{"compound": "rhombohedral YScO₃ (yttrium scandium oxide)", "space_group": "R-3", "system": "(10-11) facet, 4.5 Å film", "method": "HSE03+SOC", "ionization energy [eV]": 4.65}
{"compound": "trigonal MgYAlGe₂ (magnesium yttrium aluminum germanide)", "space_group": "P3m1", "system": "(11-20) facet, 6.4 Å film", "method": "r2SCAN", "ionization energy [eV]": 4.27}
{"compound": "monoclinic KHgSe (potassium mercury selenide)", "space_group": "C2/m", "system": "(001) facet, 21.7 Å film", "method": "LDA", "ionization energy [eV]": 3.56}
{"compound": "CdSn3Se4", "space_group": "R-3m", "system": "(10-10) surface, 6.0 Å film", "method": "r2SCAN", "ionization energy [eV]": 4.80}